Simulation summary

Q: What does RPBE on r2SCAN geometries give for Rh migration by the vacancy mechanism in MoSi2 (space group I4/mmm) (starting from Rh on Si's site and a vacancy of Si, whose lowest pair has Rh moved to Mo's site) (remark: the same calculation in r2SCAN missed its lab check; may not be converged with the cell's size; an upper bound)?
A: The diffusion activation energy at constant vacancy concentration is 0.35 eV.

Q: What does DFT-r2SCAN give for a Zn atom (with a share of the trapped electrons; neighbours O at 1.93, 2.07 and 2.08 Å; nearest metal Zn at 2.59 Å; 1.62 Å from the defect) at an O vacancy (charge 0; the missing O was bonded to 4 Zn; nearest metals Zn at 1.6 Å, Zn at 1.7 Å, Zn at 1.8 Å, Zn at 1.8 Å and Ga at 3.5 Å) in amorphous In-Ga-Zn oxide (In:Ga:Zn = 1:1:4) (remark: such values missed their lab check; a learned potential made the glass)?
A: The ⁶⁷Zn C_Q is -15.4 MHz and the electric field gradient asymmetry parameter is 0.84.

Task: estimate the r2SCAN+rVV10 result for the reaction Mn* + 2 Cl* + 2 Hacnac(g) → Mn vacancy + Mn(acnac)2(g) + 2 HCl(g) (acnac = 4-iminopent-2-en-2-olate) at a top Mn atom (originally bonded to 5 Cl) on MnCl2 (10-14) (cell area 1.58 nm²) (remark: this method missed its lab check on which materials etch; a structure isn't fully relaxed; another spin state is close in energy).
Answer: overall reaction energy, normalized per atom removed 3.01 eV

Q: What does r2SCAN + Kubo-Greenwood on PBEsol geometries give for a random distribution of Ge on the Al sublattice of cubic nickel monoaluminide (space group Pm-3m) (Al-site fraction 50%, overall site fraction 25.0/100, no phonons, direction-averaged)?
A: The residual resistivity ρ_0 is 16.3 micro-ohm cm and the specific residual resistivity of the defects ρ_0/c is 0.65 μΩ cm per % of sites.

Q: What does RPBE give for B diffusion along the Rh(111)/N-terminated TiN(111) coincidence interface (near-coincidence 16:13 cell, rotated through 13.9°, TiN layer under -0.4% and -0.4% in-plane strain) (remark: the same calculation in r2SCAN missed its lab check; an idealized interface)?
A: The Q ∥ [-101] (incl. any defect formation) is 1.12 eV, the Q ∥ [1-21] (incl. any defect formation) is 1.12 eV, the minimum activation energy over directions, referenced to bulk diffusion is -0.92 eV and the segregation-corrected activation energy difference, Q_gb + E_seg − Q_bulk (easiest direction) is -1.10 eV.

Task: estimate the DD-PBE0 on HSE06 geometries result for La on Hf's site next to Zr on Hf's site in monoclinic HfO2 (space group P21/c) (charge 0, spin 1/2, about C1 symmetry, nucleus: Hf with 7 O at 2.00 to 2.29 Å, 2.1 Å from the atom with the most spin) (remark: the isotropic part lacks core polarization).
Answer: Hf-177 isotropic HFCC -22.5 MHz and dipolar ¹⁷⁷Hf hyperfine coupling constant T (A∥ = a_iso + 2T) -1.11 MHz

Q: What does DFT-HSE06 give for oxygen vacancy near the HfO2/GaN(0001) interface (interface 2 between GaN (N face, (000-1)) and amorphous HfO2, 1.9 Å into the HfO2, 2 Hf nearest neighbours) (remark: one site in one model; shallow levels aren't counted; a nearby site is lower; a lower state of another sort isn't counted; includes a wider rearrangement of the stack; a lower structure may be missing)?
A: The charge state stable throughout the band gap of GaN is 2 e.

Task: estimate the r2SCAN+rVV10 result for the band of the antisymmetric N-H stretch of weakly hydrogen-bonded NH2 bonded to Si (mixed with the symmetric N-H stretch of hydrogen-bonded NH2 bonded to Si; one mode per cell) at the reacting site before the step N-H* + SiMe3(NMe2) → N-SiMe3* + HNMe2 on amorphous Si3N4 with 4.3 NH2 and 4.3 NH per nm² (1.2 nm² cell) (remark: not checked against measurements; one small patch, and a learned potential made the glass).
Answer: IR intensity per cell with the field normal to the surface 2.8 km/mol

Q: What does harmonic transition-state theory on RPBE//rev-vdW-DF2 give for RuCl4(ads) → RuCl3(ads) + Cl(ads) on Ru(0001) at a CO precoverage of 7.9 nm⁻² (A = 1.02 nm²) (remark: may be too fast, as any rise to the separated fragments isn't counted)?
A: The log10 of the rate constant of the forward reaction in s⁻¹ at 200 °C is 13.0, the log10 of the rate constant of the forward reaction in s⁻¹ at 300 °C is 13.1, the log10 of the rate constant of the forward reaction in s⁻¹ at 400 °C is 13.1 and the log10(s_r) at 300 °C, with s_r the reactive sticking coefficient without blocking by the layer is -6.0.

Task: estimate the B2GP-PLYP-D3(BJ)//ωB97X-D3(BJ) result for the gas-phase ion-pair formation e⁻ + Pt(CO)3(py) → Pt(CO)2(py)⁻ (as loosely held pieces) + CO⁺ + e⁻ (py: pyridine) (remark: not checked against measurements).
Answer: 0 K thermochemical limit for the reaction 14.19 eV

Task: estimate the r2SCAN on HSE06 geometries result for an As-vacancy complex (v_Ge–As_Ge) in germanium (at the measured lattice, charge -2, spin 1/2, about Cs symmetry, nucleus: Ge with 4 Ge at 2.46 to 2.51 Å, 4.45 Å from the atom with the most spin, mean of 2 alike) (remark: probably depends on the cell's size; sensitive to the k-mesh; the isotropic part lacks core polarization).
Answer: isotropic component of the germanium-73 hyperfine tensor -7.43 MHz and uniaxial part (A∥ − A_iso)/2 of the Ge-73 hyperfine tensor -0.89 MHz

Q: What does RPBE on r2SCAN geometries give for vanadium at an interstitial site in hexagonal titanium silicon carbide (space group P63/mmc)?
A: The atomic magnetic moment of vanadium is 0 μ_B.